rock-salt ZrN (space group Fm-3m) | revPBE | calculated energy gap 0.00 eV; vs expt.: band gap 0 eV (NaCl type, a metal, no gap)
RhCo4 (space group I4/m) | DFT-PBEsol | calculated energy gap 0.00 eV
In2AlGaP2As2 (space group C2) | HSE06@PBE | calculated energy gap 1.60 eV
CuAu-type LiBi, (110) face, slab thickness = 9.4 Å | r2SCAN+D3(BJ) | calculated energy gap 0.00 eV; vs expt.: bulk LiBi (α, L1_0, P4/mmm): band gap 0 eV (a metal, no gap)
zinc zirconate (ZnZrO3) (space group R3c), (11-20) face, slab thickness = 5.3 Å | DFT (LDA) | calculated energy gap 3.04 eV
WTiSi2 (space group Imm2) | DFT-PBE | calculated energy gap 0.00 eV
CaGaGeH (space group P3m1), (11-20) face, slab thickness = 8.3 Å | PBE0@PBE | calculated energy gap 1.71 eV
TaNbN2 (space group P31m) | AM05 | calculated energy gap 0.00 eV